DFT results

crystal	case	functional	remark	ΔE_ads prior to reaction (< 0 when bound) [eV]	product energy relative to the separated reactants [eV]	ΔEr for the best of the sites examined (separated reactants to product) [eV]
α-quartz SiO2(10-10) with 7.6 vicinal silanols per nm²	etch step (*O)3Si(OH) + HCl(g) → (*O)2SiCl(OH) + *OH (HCl breaking the Si-O back bond), 1.31 nm² cell	rev-vdW-DF2//r2SCAN+rVV10	not checked against measurements	-0.38	1.08	0.38